Simulation summary

Task: estimate the DD-PBE0 result for O_i in a-In-Ga-Zn-O (In:Ga:Zn = 2:3:1) (site whose relaxed q = 0 state is a peroxy group, bonds in Å: first O to Ga 2.09, In 2.26 and In 2.42, second O to In 2.18 and 2.28) (remark: a learned potential made the glass; not checked against measurements, and a related check on crystals missed; one site in one model; includes a lasting rearrangement of the glass).
Answer: (0/2-) thermodynamic transition level below the conduction band edge 1.68 eV and (0/2-) thermodynamic transition level above the valence band edge 2.16 eV